| Compound | Symmetry | Case | Theory | Remark | Result | measured |
|---|---|---|---|---|---|---|
| Na2HgSnS2Te2 | Fmm2 | - | r²SCAN | - | calculated band gap Eg 0.23 eV | - |
| O8PbSb2Sn | C2/m | - | GGA-PBEsol | - | hole effective mass (harmonic mean over directions) 0.944 m₀ | - |
| spinel nickel orthogermanate | - | - | r²SCAN | - | compression modulus 211 GPa | bulk modulus = 203 GPa |
| Cu2P4SiSn | C2 | - | GGA-PBEsol | - | cell volume per atom 19.1 Å³/atom | - |
| thallium hexachlorostannate | Fm-3m | +1.5% biaxial strain parallel to (001) | PET-OMat-S (machine-learned potential) | - | energy relative to the unstrained structure 0.597 meV/atom; direction-averaged in-plane stress σip (positive for tension) 0.210 GPa | - |
| MoCr2AlC2 | P63/mmc | - | r2SCAN+rVV10 | - | ΔHf -0.12 eV/atom | - |
| C12H12S4 | P21/c | at 4 GPa | TASK | - | conduction-band effective mass 4.57 m₀ | - |
| SrCaBeP2 | Cmc21 | - | PET-MAD-S 1.6 (machine-learned potential) | - | cell volume per atom 21.8 Å³/atom | - |
| Bi4InSe7 | P-3m1 | -2% biaxial strain parallel to (0001) | GFN1-xTB (tight binding) | - | energy relative to the unstrained structure 4.216 meV/atom; direction-averaged in-plane stress σip (positive for tension) -1.285 GPa | - |
| KNaO6Ta2 | Amm2 | - | PET-OMat-S (machine-learned potential) | - | cell volume per atom 12.8 Å³/atom | - |
| C6Nb2Si3W | P3m1 | +1% [1-100] uniaxial strain | r²SCAN | - | average DOS within approximately ±0.4 eV of the Fermi level 0.264 states/eV per atom; energy relative to the unstrained structure 1.111 meV/atom; uniaxial normal stress (compression negative) 3.025 GPa | - |
| silver antimony disulfide | Pnma | +1% biaxial strain parallel to (010) | GGA-PBEsol | doubtful | conduction-band effective mass 0.33 m₀ | - |
| Cd3In | Pm-3m | under biaxial strain of +2.4% in the (001) plane, other dimensions fixed | r²SCAN | without LO-TO splitting | maximum zone-center phonon frequency (no LO-TO splitting) 106 1/cm | - |
| Ag4MgTi | Cmmm | - | SevenNet-0 (machine-learned potential) | without LO-TO splitting | maximum zone-center phonon frequency (no LO-TO splitting) 216 1/cm | - |
| BiInSnTe4 | - | sheet, uniaxial strain εxx = +2%, x ∥ shortest lattice vector | HSEsol | doubtful | EA 4.33 eV | - |
| In4MgSe8Zn | R3m | - | r2SCAN50 | - | calculated band gap Eg 3.24 eV | - |
| AlGa2InSb4 | Ama2 | - | LDA | doubtful: the gap is so narrow that the bands may be crossed or inverted | calculated band gap Eg 0.04 eV | - |
| I2SeSr2 | P-3m1 | - | HSE06+D3(BJ) | - | calculated min. direct gap 4.389 eV; median energy of optical transitions 7.680 eV | - |
| O2TlYb | R-3m | - | mBJ | - | conduction-band effective mass 0.53 m₀ | - |
| C2H6Cd | P2_1/c | - | r2SCAN+D3(BJ) | - | conduction-band effective mass 0.99 m₀ | - |
| Cd3HgS4 | R3m | - | GGA-PBEsol | - | compression modulus 61 GPa | - |
| Mo2V7 | C2/m | - | PET-OMat-S (machine-learned potential) | - | compression modulus 185 GPa | - |
| 2H delafossite CuO2Y | - | - | r²SCAN | doubtful: two programs disagree under PBEsol | k at 193 nm 0.955 | - |
| Cl2F6Ru | R-3 | - | LDA | - | spin polarization ratio near the Fermi energy 97.91 %; highest spin moment of any atom 1.625 μB | - |